Calculations on SrMg2Si2 (I4/mmm) with r2SCAN yield a mean atomic volume of 22.6 Å³/atom.

With r2SCAN, we obtain for AgPtO3 (P-1) a mean atomic volume of 12.7 Å³/atom.

With r2SCAN+rVV10, we obtain for BaSr<sub>3</sub>(O<sub>2</sub>)<sub>4</sub> (Cmmm) a mean atomic volume of 14.4 Å³/atom.

Calculations on TiW<sub>2</sub>Au (P4<sub>2</sub>/mmc) with r2SCAN yield a mean atomic volume of 16.1 Å³/atom.